Calculated properties

* hexagonal TaB2 (P6/mmm), Cl trapped at a vacancy of Ta, Cl with 10 B and 2 Ta neighbors: PBEsol on rescaled r2SCAN geometries (remark: not checked against measurements; the real crystal is probably full of vacancies, unlike this ideal one; the small cell strains the interstitial, raising its energy) binding energy of interstitial Cl to the vacancy (positive if they attract, without zero-point energy) 4.92 eV, binding energy of interstitial Cl to the vacancy (positive if they attract, with zero-point energy from r2SCAN) 4.96 eV
* W2C (P-31m), Cl trapped at a vacancy of W, Cl next to 3 W and 5 C, host C displaced off the lattice sites: r2SCAN+rVV10 on rescaled r2SCAN geometries (remark: not checked against measurements) binding energy of interstitial Cl to the vacancy (positive if they attract, without zero-point energy) 3.91 eV, binding energy of interstitial Cl to the vacancy (positive if they attract, with zero-point energy from r2SCAN) 3.90 eV
* hexagonal HfB2 (P6/mmm), Cl trapped at a vacancy of B, nearest neighbors of Cl: 1 B: DFT (r2SCAN) (remark: not checked against measurements) binding energy of interstitial Cl to the vacancy (positive if they attract, without zero-point energy) 6.12 eV, binding energy of interstitial Cl to the vacancy (positive if they attract, with zero-point energy) 6.15 eV
* cubic Nb (Im-3m), Cl trapped at a vacancy, nearest neighbors of Cl: 5 Nb: r2SCAN+rVV10 on rescaled r2SCAN geometries (remark: not checked against measurements) binding energy of interstitial Cl to the vacancy (positive if they attract, without zero-point energy) 2.70 eV, binding energy of interstitial Cl to the vacancy (positive if they attract, with zero-point energy from r2SCAN) 2.73 eV
* tetragonal TiAl (P4/mmm), Cl trapped at a vacancy of Ti, 4 Ti and 4 Al neighbouring Cl, after migration of one Al from its own sublattice to that of Ti: DFT (r2SCAN) (remark: not checked against measurements; run without spin, though r2SCAN would give the crystal moments) binding energy of interstitial Cl to the vacancy (positive if they attract, without zero-point energy) 2.58 eV, binding energy of interstitial Cl to the vacancy (positive if they attract, with zero-point energy) 2.60 eV